DFT (LDA) run on perovskite SrTiO3, (001) film at -2% biaxial strain, space group I4cm, pseudocubic axes a ≤ b (remark: the same calculation in PBEsol on the r2SCAN+rVV10 structure missed its lab check) finished: electronic dielectric constant along a = 6.31, ion-clamped dielectric constant along b = 6.31, high-frequency dielectric constant along c = 5.99
DFT-PBEsol run on perovskite superlattice with SrTiO3 and CaHfO3 layered parallel to the (001) plane, 1 and 1 cation planes in turn, stress-free, space group Pc, pseudocubic axes a ≤ b (remark: the same calculation in PBEsol on the r2SCAN+rVV10 structure missed its lab check) finished: electronic dielectric constant along a = 5.01, ion-clamped dielectric constant along b = 5.01, high-frequency dielectric constant along c = 5.08
PBEsol on r2SCAN+rVV10 geometries run on CaZrO3 perovskite, pseudomorphic (001) layer, equibiaxial strain +1%, crystal symmetry P21/m, pseudocubic axis convention a ≤ b (remark: this method missed its lab check) finished: electronic dielectric constant along a = 4.71, ion-clamped dielectric constant along b = 4.64, high-frequency dielectric constant along c = 4.70
DFT-PBEsol run on perovskite SrTiO3 with 4 Ca for Sr in 8 formula units, one quasi-random cell, (001) film at +2% biaxial strain, space group Pm, pseudocubic axes a ≤ b (remark: the same calculation in PBEsol on the r2SCAN+rVV10 structure missed its lab check; for one orientation of the dopants) finished: electronic dielectric constant along a = 5.32, ion-clamped dielectric constant along b = 5.57, high-frequency dielectric constant along c = 5.87